DFT results

According to a mean-field microkinetic model on rev-vdW-DF2 (worse than guessing on published processes), Ir thermal ALD on Ir(211) with Ir(CH2CHCH2)3 as the precursor and H2O as the co-reactant (doses: 10 Pa for 2 s then 100 Pa for 10 s, with 5 s purges) (remark: this model missed its lab check; every site acts as a step edge in the model; the precursor already loosens a ligand as it lands; the model has no sink for the precursor's carbon, so any that stays limits growth; no growth of Ir, with solid C favoured; that may be false, as this functional puts deposition too far uphill; may be a numerical spike) has a net Ir atom uptake per ALD cycle at 100 °C of 0.00 atoms/nm².
According to a mean-field microkinetic model on optB88-vdW//rev-vdW-DF2 (worse than guessing on published processes), thermal ALD of IrSi on Si-terminated IrSi(011) (axes b < a < c) from Ir(EtCp)(cod), then Si2H6 (doses: 10 Pa for 2 s then 100 Pa for 10 s, with 5 s purges, cod: 1,5-cyclooctadiene) (remark: this model missed its lab check; growth from the precursor alone may be false; the model has no sink for the precursor's carbon, so any that stays limits growth; no growth of IrSi, with solid SiC favoured; that may be false, as this functional puts deposition too far uphill) has a net Ir atom uptake per ALD cycle at 100 °C of 0.00 atoms/nm² and a net Si atom uptake per ALD cycle at 100 °C of 0.00 atoms/nm².